First-principles data

We ran HSE on a Ge vacancy near the interface of SiO2 on Si0.5Ge0.5(001) strained to Si (2.0 Å into the Si0.5Ge0.5 from interface 2, at a site bonded to 1 Ge + 3 Si) (remark: one site in one model; one charge is only metastable; the defect moves or rebonds away from this site; not converged with the cell's size; this method missed its lab check) and found that its vertical level above valence band of Si0.5Ge0.5 (charge +2 to +1) is -0.30 eV, its relaxation energy after the vertical transition (charge +2 to +1) is 0.30 eV and its mass-weighted displacement ΔQ between the charge states (+2/+1) is 4.2 amu^½ Å.